DFT results

[r2SCAN+rVV10//rev-vdW-DF2] reaction Rh(cod)(Cp)* → Rh(cyclo[CH2CH2CHCHCH2CHCHCH])(Cp)* + H* on Rh(111) precovered with 7.6 O per nm², 1.57 nm² cell, cod: 1,5-cyclooctadiene (remark: the same calculation in rev-vdW-DF2 missed its lab check on clean surfaces' barriers; the layer rearranges into a higher form than its reference, and a lower one may exist; the search may have missed a lower arrangement of the layer; any barrier to entering the layer is left out; the slab's lower magnetic state isn't used): apparent activation barrier, referenced to the gas-phase reactant = -0.75 eV
[RPBE//rev-vdW-DF2] loss of one Cl atom from adsorbed MoCl₅ to the Mo(110) surface, leaving MoCl₄* and Cl*, at a chlorine precoverage of 8.0 atoms per nm², 1.12 nm² cell (remark: the barrier may be too high, as the path starts above the reactants' lowest state; the layer rearranges into a higher form than its reference, and a lower one may exist; the barrier may be too low, as DFT didn't follow the whole path; any barrier to entering the layer is left out; the top lies below the separated reactants or products): apparent activation barrier, referenced to the gas-phase reactant = 1.30 eV
[r2SCAN+rVV10//rev-vdW-DF2] the reaction Si3H8* → SiH3SiH2SiH2* + H* on Si-terminated CoSi2(111) (remark: the same calculation in rev-vdW-DF2 missed its lab check; the saddle is mainly another motion than the bond's breaking): apparent activation barrier, referenced to the gas-phase reactant = -0.28 eV
[RPBE//rev-vdW-DF2] SiH₂F₂(a) → SiH₂F(a) + F(a) on the Si-terminated (111) face of TiSi₂, Strukturbericht C54: apparent activation barrier, referenced to the gas-phase reactant = 1.01 eV
[RPBE//rev-vdW-DF2] *SiBr₄ → *SiBr₃ + *Br on t-WSi₂(112) (tetragonal phase, Si-terminated): apparent activation barrier, referenced to the gas-phase reactant = 0.67 eV
[r2SCAN+rVV10//rev-vdW-DF2] Ru(acac)3* → Ru(acac)2* + acac* on H-precovered Ru(0001) (7.5 H/nm²), 1.59 nm² cell, acac: acetylacetonate (remark: the same calculation in rev-vdW-DF2 missed its lab check on clean surfaces' barriers; any barrier to entering the layer is left out; DFT didn't follow the whole path): apparent activation barrier, referenced to the gas-phase reactant = -3.03 eV
[RPBE//rev-vdW-DF2] F loss from MoF₆* to give MoF₅* and F* on the Si-terminated (112) facet of tetragonal-phase MoSi₂ already covered by 9.7 F adatoms per nm², 1.24 nm² cell (remark: the barrier may be too high, as the path starts above the reactants' lowest state; the surface itself rearranges; the layer rearranges into a higher form than its reference, and a lower one may exist; may include a further rebuilding of the surface; any barrier to entering the layer is left out; the top lies below the separated reactants or products): apparent activation barrier, referenced to the gas-phase reactant = 0.44 eV
[RPBE//rev-vdW-DF2] elementary step HCl* → Cl* + H* on O/Ir(111) (O precoverage 5.8 nm⁻²), 1.03 nm² cell (remark: any barrier to entering the layer is left out): apparent activation barrier, referenced to the gas-phase reactant = 0.29 eV